DFT results

niobium monocarbide (Fm-3m), Ga diffusion by exchange with a vacancy, on Nb's site, paired with a vacancy of Nb
functional: r2SCAN meta-GGA
remark: not checked against measurements; activation energies built on it missed their lab check
activation energy for migration in three dimensions: 4.21 eV
highest saddle-point energy for solute jumps, relative to the most stable solute–vacancy pair: 0.73 eV

Ni3Si (Pm-3m), Zn migration by the interstitial mechanism
functional: r2SCAN meta-GGA
remark: not checked against measurements
barrier to migration parallel to the (001) plane: 0.74 eV
activation energy for migration in three dimensions: 1.24 eV
transition-state solution energy of Zn, highest saddle, vs. elemental bulk Zn: 4.67 eV
relative energy of the true interstitial configuration, referenced to the most stable configuration with the atom on a host site: 0.61 eV
E_m for the direct interstitial mechanism, solute never residing on a host site: 1.04 eV